Computed values

Compound	Symmetry	System	Functional	Remark	Result	measured
2H-SiC	P63mc, hexagonal	(11-20) surface, 9.3 Å thick hydrogen-passivated film	DFT (PBE)	-	centre-to-centre vertical distance between the film's highest and lowest atoms other than hydrogen 7.693 angstrom; d_min (non-H atoms only) 1.876 angstrom	-
LaBC	I4mm, tetragonal	lanthanum-site lutetium, 1 out of 8	rev-vdW-DF2	-	electronic density of states near the Fermi level (within about 0.4 eV) 0.282 states/eV per atom	-
HfZrO4	I41/a	(110) surface, 7.1 Å film	MACE-MPA-0 (machine-learned potential)	-	surface formation energy 0.89 J/m2	-
PdPb2Sn2	P2/c, monoclinic	-	DFT (PBE)	-	volume 26.8 A^3/atom	-
Fe2PtNi9	P4/mmm, tetragonal	-	DFT (PBE)	-	magnetization M 0.97 μB per atom	-
CuSn4	Ccce, orthorhombic	(110) surface, 8.5 Å thick film	DFT (PBEsol)	doubtful	electronic density of states near the Fermi level (within about 0.2 eV) 0.420 states/eV per atom	-
Ir2SbAsS2	P21, monoclinic	(001) surface, 17.7 Å thick film	DFT (PBE)	-	calculated bandgap 0.46 eV	-
In4Ga2Se5S	Cm, monoclinic	-	MACE-MPA-0 (machine-learned potential)	doubtful: it includes the strain energy of another functional's geometry	heat of formation -0.52 eV atom⁻¹	-
Bi2Sb2SeSTe4	-	neutral vacancy on the tellurium sublattice (site 2 of 4) in a sheet, pure-element reservoirs, 20-atom supercell	RPBE+D3	doubtful: it includes the strain energy of another functional's geometry	E_form 1.92 eV	-
VNiSi	F-43m	(110) surface, 5.7 Å film	DFT (PBEsol)	-	surface formation energy 2.23 J/m2	-
K2PtH6	Fm-3m, cubic	neutral vacancy on the potassium sublattice, pure-element reservoirs, 36-atom supercell	DFT-LDA	doubtful: it includes the strain energy of another functional's geometry	E_form 4.82 eV	-
InAl5P6	P3m1	neutral P vacancy (site 2 of 6), 48-atom cell	DFT (PBEsol)	doubtful: the moment doesn't fit the electron count, so bands are partly filled on this k-mesh	calculated E_LUMO − E_HOMO 0.000 eV	-
layered α-LiAlO2	-	neutral vacancy on the aluminum sublattice, pure-element reservoirs, 28-atom supercell	MACE-MPA-0 (machine-learned potential)	-	E_form 11.63 eV	-
Cs2ReCl6	Fm-3m, cubic	rhenium-site gallium, 1 out of 4	PET-OMat-S (machine-learned potential)	-	substitution energy -1.45 eV	-
Ge11Si	P1	neutral Ge vacancy (site 2 of 11), 24-atom cell, Si-rich	DFT-LDA	doubtful: it includes the strain energy of another functional's geometry	E_form 2.60 eV	-
L12-ordered Au3Cu	-	(111) surface, 4.6 Å thick film	PW91	-	calculated bandgap 0.00 eV	bulk Au3Cu (ordered L1_2, Pm-3m): band gap 0 eV (metallic, no gap)
L12 MnNi3	Pm-3m	Cr substituting for Mn, 1 in 8	DFT (PBE)	-	electronic density of states near the Fermi level (within about 0.4 eV) 1.060 states/eV per atom; spin polarisation near the Fermi level 8.91 %; M_tot per cell 36 μB; maximum site-projected spin moment 3.242 μB	-
WMo2	I4/mmm, tetragonal	(110) surface, 4.4 Å thick film	optB88-vdW	-	E_vac − EF 4.80 eV	-
Ba2BiTaO6	R-3	Sn substituting for Bi, 1 in 4	DFT (PBE)	doubtful	substitution energy -0.07 eV	-
TaCo3	-	(0001) film, slab thickness of about 10 Å	DFT (PBE)	-	E_vac − EF 4.65 eV	-
Si6GeC5	P31m, trigonal	silicon-site bismuth (site 2 of 3), 16.7% Bi doping	r2SCAN meta-GGA	-	calculated maximum gap around the Fermi energy 0.593 eV; calculated E_LUMO − E_HOMO 0.000 eV	-
NaLiCa6N2	P-6m2, hexagonal	-	DFT (PBE)	-	electronic density of states near the Fermi level (within about 0.4 eV) 0.546 states/eV per atom	-
HfPtSi	F-43m, cubic	(110) surface, 8.6 Å thick film	DFT (PBE)	-	surface formation energy 2.05 J/m2	-
Cs2Ge2Cl3Br3	Cm, monoclinic	-	DFT (PBEsol)	-	calculated maximum gap around the Fermi energy 0.748 eV; calculated E_LUMO − E_HOMO 0.748 eV	-
Zr3CN	R3c, rhombohedral	neutral native nitrogen interstitial, pure-element reservoirs, 30-atom supercell	PET-OMat-S (machine-learned potential)	-	E_form -3.34 eV	-
Cd3SSe2	P-3m1, trigonal	cadmium-site aluminum (next to 6 Se), 1 out of 12	SCAN	doubtful: it includes the strain energy of another functional's geometry	substitution energy -0.43 eV	-
B-Ta2O5	C2/c, monoclinic	(001) surface, 8.0 Å thick film	r2SCAN meta-GGA	-	surface formation energy 1.72 J/m2	-
WC-type NbN	P-6m2, hexagonal	(11-20) surface, 7.3 Å thick film	DFT (PBE)	-	E_vac − EF 4.11 eV	NbN (phase not stated): work function 3.92 eV
C11b Ti2Pd	-	(100) surface, 6.2 Å thick film	DFT (PBEsol)	-	average distance from each atom to its closest neighbor 2.627 angstrom; film thickness t from the outermost nuclear positions 4.489 angstrom; shortest nearest-neighbor distance 2.626 angstrom	-
MnFePtNi	P4mm, tetragonal	(110) surface, 7.6 Å thick film	MACE-MPA-0 (machine-learned potential)	-	surface formation energy 1.93 J/m2	-
AgLiCl2	R-3m, rhombohedral	(10-10) surface, 5.4 Å thick film	DFT (PBEsol)	-	surface formation energy 0.21 J/m2	-
zinc blende CdTe	F-43m, cubic	cadmium-site manganese, 1 out of 16	DFT (PBEsol)	-	M_tot per cell 5.003 μB; maximum site-projected spin moment 4.147 μB	-